Calculated properties

DFT (r2SCAN) predicts that LaBiO3 (R3c) has an electronic permittivity by r2SCAN of 5.09.
DFT (r2SCAN) predicts that PbSiO<sub>4</sub> (P3<sub>1</sub>21) has a magnetic moment of 0.0 μB per atom.
r2SCAN+rVV10 predicts that AlSe (P63/mmc) has a lattice thermal conductivity along a at 300 K by the Boltzmann equation in r2SCAN of 34.31 W/(m K), a lattice thermal conductivity along b at 300 K by the Boltzmann equation in r2SCAN of 34.31 W/(m K), a lattice thermal conductivity along c at 300 K by the Boltzmann equation in r2SCAN of 2.00 W/(m K), a free path beyond which half of the heat is carried at 300 K by the Boltzmann equation in r2SCAN of 96.9 nm, a mean lattice thermal conductivity with one isotope of each element at 300 K by the Boltzmann equation in r2SCAN of 27.02 W/(m K) and a share of the heat-carrying phonons' scattering that is by four-phonon collisions at 300 K by the Boltzmann equation in r2SCAN of 12.1 %.
r2SCAN+rVV10 gives BiSc<sub>3</sub>S<sub>6</sub> (P2<sub>1</sub>/m) a bulk modulus of 79 GPa.
DFT (r2SCAN) predicts that the (012) surface of Mn<sub>4</sub>Al<sub>11</sub> (P-1) has a work function of 4.2 eV.
DFT (r2SCAN) predicts that YGaN<sub>2</sub> (Pmc2<sub>1</sub>) has a formation energy of -1.1 eV per atom.
G0W0 with spin-orbit coupling predicts that Al<sub>2</sub>AsP (I-42d) has a calculated band gap of 2.5 eV.
DFT (r2SCAN) predicts that Ba<sub>3</sub>Al<sub>5</sub> (P6<sub>3</sub>/mmc) has a width of the hyperbolic range of photon energy of 0.00 eV, a chroma C* of 2, a lightness L* of 77, a redness a* of 2, a yellowness b* of -2 and a least plasma energy over polarisations of 2.36 eV.